an isolated Mo adatom at the B-type step (triangular microfacet) on Pd(111) was studied in DFT-PBEsol (remark: the adatom is metastable, as it's lower once it enters or rearranges the surface; the program warned about an electronic state; functionals disagree on its spin), where its first-neighbor distance to Pd at the foot of the step equals 2.41 Å, its net Bader charge at the bottom of the step equals 0.90 e and its size of the Hirshfeld local spin moment at the step foot equals 0.00 Bohr magnetons.